First-principles data

amorphous ternary oxide containing indium and zinc in a mole ratio of 1 to 5, O atom (bonded to 4 Zn; 3.36 Å from the defect) at an O vacancy (charge 0; the missing O was bonded to 4 Zn; nearest metals Zn at 1.7 Å, Zn at 1.8 Å, Zn at 1.9 Å, Zn at 2.1 Å and Zn at 3.2 Å) by LAK on r²SCAN geometries (remark: such values missed their lab check; a learned potential made the glass; it may ionize in a larger cell) → electric quadrupole coupling constant C_Q of the O-17 nucleus 2.80 MHz
reaction Mo(C6H6)2* → Mo(cyclo[CCHCHCHCHCH])(C6H6)* + H* on CO-precovered Mo(110), CO density 9.1 nm⁻², periodic surface cell of 1.75 square nanometres by harmonic transition-state theory on RPBE//rev-vdW-DF2 (remark: the program warned about an electronic state; the barrier may be too low, as DFT didn't follow the whole path; DFT didn't follow the whole path; may be too fast, as any rise to the separated fragments isn't counted; the reactant is unbound in this method, so this means little) → log10(k_f/s⁻¹) at 200 °C 5.0, log10(k_f/s⁻¹) at 300 °C 6.4, log10(k_f/s⁻¹) at 400 °C 7.4
hexagonal lanthana in P-3m1, No. 164, Cr-for-La substitution, total magnetic moment 1 μB for q = +2 and 2 μB for q = +1 by HISS (remark: such values missed their lab check) → vertical PL energy, conduction band electron captured by the defect at q = +2 3.12 eV, vertical electron photoionization energy of the defect in charge state +1 5.84 eV
zinc blende ZnO with Li on 4.17% of the cation sites and Y on 4.17% of the cation sites, stress-free, one quasi-random Zn44Li2Y2O48 cell by r²SCAN+rVV10 (remark: the same calculation in HSE06 missed its lab check) → calculated energy gap (counting any defect levels) 1.2 eV
clean (101) facet of anatase-phase TiO2, ordered monolayer of the phosphonic acid C11H26NO3P (R-PO(OH)2 → RPO3H* + H*, R = 11-aminoundecyl, H* on a surface anion), molecular coverage 2.58 nm⁻², 1 per periodic cell by BEEF-vdW on rev-vdW-DF2 geometries (remark: this kind of calculation missed its lab check; such changes were mostly too negative) → ΔΦ (vacuum level shift, no band bending) -1.59 eV
tungsten disilicide (WSi2) in I4/mmm, No. 139, Rh diffusion by exchange with a vacancy, substitutional on the W site, paired with a W vacancy, chemical potentials limited by the elemental phases or spontaneous vacancy formation, competing compounds neglected by optB86b-vdW on r²SCAN geometries (remark: the same calculation in r2SCAN missed its lab check; may not be converged with the cell's size; an upper bound; diffusion in real samples may be far faster) → E_a for diffusion, equilibrium c_v, W-rich 9.05 eV, E_a for diffusion, equilibrium c_v, Si-rich 8.13 eV
non-crystalline In–Ga–Zn oxide with [In]:[Ga]:[Zn] = 3:2:1, Ga atom (neighbours O at 1.87, 1.89, 1.95 and 2.20 Å; H at 1.62 Å; nearest metal Zn at 3.03 Å; 1.62 Å from the defect) at an O vacancy holding one H (charge -1; as H on metal; the missing O was bonded to 1 In, 1 Ga and 2 Zn; nearest metals Ga at 1.8 Å, Zn at 1.8 Å, In at 2.4 Å, Zn at 2.4 Å and Ga at 2.6 Å) by r2SCAN meta-GGA (remark: such values missed their lab check; a learned potential made the glass; it may ionize in a larger cell; metals trap two of the electrons, and in HSE06 such forms are almost never as stable as charge +1) → ⁷¹Ga quadrupole coupling constant (C_Q) 10.2 MHz, electric-field-gradient (EFG) asymmetry η 0.64
alpha-quartz silica in P3221, No. 154, complex formed by a S-for-O substitution and an interstitial H atom, M_tot = 1 μ_B at q = 0, M_tot = 0 μ_B at q = -1, metastable state at q = 0 by DD-r²SCAN (remark: one charge is never the lowest (negative U); such values missed their lab check) → vertical PL energy, conduction band electron captured by the defect at q = 0 3.38 eV, vertical electron photoionization energy of the defect in charge state -1 6.16 eV, E_em for hole capture at q = -1 (vertical, if radiative) 4.42 eV, vertical absorption energy for exciting a valence band electron to the defect at charge 0 7.21 eV
amorphous Ga2O3, O atom (bonded to 3 Ga at 1.85 to 2.00 Å) (the higher in coupling of 2 such), quenched sample no. 5, free of defects by r²SCAN with semicore states (remark: such values missed their lab check; a learned potential made the glass) → electric quadrupole coupling constant C_Q of the O-17 nucleus 6.28 MHz
rhodium aluminide (RhAl) in Pm-3m, No. 221, Cr diffusion by exchange with a vacancy, on the Al sublattice, in a pair with one Al vacancy by r2SCAN meta-GGA (remark: this method missed its lab check) → diffusion activation energy at constant vacancy concentration 3.01 eV
purple plague (AuAl2) in Fm-3m, No. 225, suspended (100)-oriented film, 1.7 nm in thickness,, 11-layer slab, Al-terminated on both sides by r2SCAN meta-GGA → relaxed interlayer spacing d_1,2 (layers numbered from the top) 1.474 angstrom, relaxed interlayer spacing d_2,3 (layers numbered from the top) 1.505 angstrom, relaxed interlayer spacing d_3,4 (layers numbered from the top) 1.504 angstrom
amorphous ternary oxide containing indium and zinc in a mole ratio of 5 to 1, O atom (bonded to 4 In; 3.15 Å from the defect) (the higher in coupling of 2 such) at an O vacancy (charge 0; the missing O was bonded to 3 In and 1 Zn; nearest metals In at 2.1 Å, Zn at 2.1 Å, In at 2.1 Å, In at 2.4 Å and In at 3.8 Å) by LAK on r²SCAN geometries (remark: such values missed their lab check; a learned potential made the glass; it may ionize in a larger cell) → electric quadrupole coupling constant C_Q of the O-17 nucleus 1.62 MHz
Si–N scission reaction between F⁻ and a water-solvated silicon nitride cluster (Si(NH2)3-NH2), 1 M etchant, 6 more waters treated explicitly, associative channel by ωB97M-V/C-PCM//B3LYP-D4 (remark: this method missed its lab check) → G_rel of the reactant complex (RC) at 25 °C, with the infinitely separated reactants set to zero 27.9 kJ mol⁻¹, G_rel of the 1st TS (forming Si–F bond, 25 °C, zero at separated reactants) 60.2 kJ mol⁻¹, ΔG for forming the first intermediate, an adduct, from the separate reactants at 25 °C 47.3 kJ mol⁻¹, TS2 free energy referenced to the free reactants (H-transfer step, T = 25 °C) 44.0 kJ mol⁻¹, ΔG of the second intermediate vs. separated reactants (adduct, 25 °C) 23.3 kJ mol⁻¹, TS3 free energy vs. free reactants (Si-N bond rupture, 25 °C) 45.5 kJ mol⁻¹
orthorhombic (Pca2_1) HfO2(001) ferroelectric capacitor with B-terminated TiB2(0001) electrodes at zero bias, single-domain slab with 8 cation planes, TiB2 in the AlB2 structure strained to fit it, atomically abrupt interfaces, polarization measured from the cubic fluorite structure by LDA on r²SCAN+rVV10 geometries (remark: not checked against measurements) → E_⊥ in the film (normal to the film plane, negative if opposing P) 4.5 MV/cm
germanium-I, interstitial Ti atom, at the measured lattice, charge +2, spin 1, about C3v symmetry, nucleus: Ge with 4 Ge at 2.44 to 2.45 Å, 6.19 Å from the atom with the most spin, mean of 6 alike by r²SCAN on HSE06 geometries (remark: a mean over unlike nuclei or directions; the isotropic part lacks core polarization) → isotropic component of the germanium-73 hyperfine tensor -1.81 MHz, ⁷³Ge axial hyperfine parameter b (defined by A∥ = a + 2b) -0.08 MHz
bare (111)-oriented aluminum surface, Cl atom (in BCl2; bonded to B, and to Al of the surface) of the adsorbed product of the step BCl3 → BCl2* + Cl*, at a coverage of 0.91/nm² by r²SCAN on r²SCAN+rVV10 geometries (remark: the product may have lower forms) → Q_Bader of Cl (ground state) -0.78 e, final-state Bader charge of Cl, including the core-hole charge -0.14 e, adsorbate's uptake of Bader electrons in response to core ionisation (overstates the charge transfer) 0.65
Al5Mo in R-3c, interstitial N next to a vacancy of Al, vacancy on the 18e Al site by RPBE + defect scattering theory (remark: not checked against measurements; probably only metastable against splitting into two defects) → direction-averaged residual resistivity per atomic percent in the dilute limit 31.6 μΩ cm per at.%
α-aluminum oxide in R-3c, No. 167, interstitial Ta atom, ground-state structure at each charge state q by DD-r²SCAN (remark: not checked against measurements) → lowest principal value of the force dipole tensor at defect charge q = +3, Fermi level at the top of the valence band (positive when it dilates the crystal) 31.8 eV, middle eigenvalue of the elastic dipole tensor, charge state +3, E_F at the valence band maximum (positive for lattice expansion) 31.8 eV, largest eigenvalue of the defect force-dipole tensor at charge +3, with the Fermi level at the valence band edge (positive when the defect expands the lattice) 64.6 eV
non-crystalline In–Ga–Zn oxide with [In]:[Ga]:[Zn] = 4:2:3, O atom (bonded to 4 In; 3.40 Å from the defect) at an O vacancy holding one H (charge -1; as H on metal; the missing O was bonded to 3 In and 1 Zn; nearest metals In at 2.0 Å, In at 2.0 Å, Zn at 2.3 Å, In at 2.7 Å and Zn at 3.2 Å) by HSE06 on r²SCAN geometries (remark: such values missed their lab check; a learned potential made the glass; it may ionize in a larger cell; metals trap two of the electrons, and in HSE06 such forms are almost never as stable as charge +1) → electric quadrupole coupling constant C_Q of the O-17 nucleus 2.70 MHz
zinc-blende GaAs in F-43m, B on Ga's site next to a vacancy of Ga, charge -2, spin 1/2, about Cs symmetry, nucleus: Ga with 4 As at 2.44 to 2.50 Å, 2.5 Å from the atom with the most spin, mean of 2 alike by PBEsol on HSE06 geometries → atomic spin population (Voronoi partitioning) 0.015 electrons
the reaction cyclo[C(CH3)(SiCl)CHCHCHCH]* → (MeCp)* + SiCl* on Si-terminated ZrSi2(021) (axes c < a < b) by harmonic transition-state theory on optB88-vdW//rev-vdW-DF2 (remark: the same calculation in rev-vdW-DF2 missed its lab check on barriers) → log10(k_f/s⁻¹) at 200 °C 11.2, log10(k_f/s⁻¹) at 300 °C 11.6, log10(k_f/s⁻¹) at 400 °C 11.8, base-10 logarithm of the per-site reverse rate constant in s⁻¹ at 300 °C and unit coverages 3.8
Ta((CH3)3CN)(N(CH3)2)3 + SiH2Cl2 gas-phase silylation to Ta((CH3)3CN)(N(CH3)2)2(SiHCl2) + HN(CH3)2 by ωB97X-D3(BJ) → length of the reacting Ta–N bond in the first reactant 2.00 angstrom, Mayer bond order of the reacting Ta-N bond in the first reactant 1.06, q(Ta) (Hirshfeld, reactant 1) 0.67 e, length of the reacting H–Si bond in the second reactant 1.47 angstrom, Mayer bond order of the second reactant's reacting hydrogen–silicon bond 0.94
cleavage by aqueous HF of the Sn–N bond in a Sn(OH)3-NHSn(OH)3 cluster modeling the oxidized surface of tin nitride, 3 extra explicit H2O, [etchant] = 1 M, incoming ligand coordinates to the metal first by ωB97M-V/SMD//B3LYP-D4 (remark: this method missed its lab check; the change with temperature is unreliable; the metal has fewer neighbors than in many solids, so may react far more easily than its film; the metal may hold too few waters; ωB97M-V's barriers on metals are below measured ones; forms with a further bridge, which can be much lower, were left out) → Gibbs energy of activation at 80 °C taken as the largest increase from the reactants or any preceding minimum 70.1 kJ mol⁻¹, lg(k/s⁻¹) per bond from Eyring theory at 80 °C and c(etchant) = 1 mol/L 2.5
non-crystalline In–Ga–Zn oxide with [In]:[Ga]:[Zn] = 5:1:6, nearest metal to an H on metal at an O vacancy holding one H (charge +1) by LAK ΔSCF on r²SCAN geometries (remark: not checked against measurements; a learned potential made the glass; without the cell's charged background, about 0.2 eV higher per unit of positive charge) → mean Ga 2p core-level binding-energy shift over 6 Ga sites (relative to the Ga mean in the defect-free film) 0.22 eV, lowest Ga 2p binding energy shift among 6 Ga sites with respect to the Ga average in the defect-free film -0.10 eV, E_b(Ga 2p, highest of 6 Ga sites) − E_b(Ga 2p, defect-free film mean) 0.51 eV